Simulation summary

Q: What does HSE06 give for Bi$_2$Ta$_3$Nb$_3$S$_{12}$ (space group P$\bar{6}$2m) (elements: Nb and Ta)?
A: The lowest E$_f$(Nb_Ta + Ta_Nb) is -0.07 eV.